Simulation summary

We ran r²SCAN on the (001) surface of CaFe2P2 (space group I4/mmm) (ending in half a plane of Ca over P) and found that its directionally averaged tensile surface stress is 0.3 N/m.
We ran r²SCAN on a statistically disordered mixed crystal of AgGaS0.5Se1.5 (space group No. 122) and found that its energy of mixing is 3.8 meV/atom, its interaction parameter of mixing Ω_mix is 0.040 eV per shared site, its ρ is 5.40 g cm⁻³ and its relative volume deviation from Vegard's law is -0.1 %.